[DFT-r2SCAN] GePbS2, 2D slab: theoretical VBM–CBM gap = 1.69 eV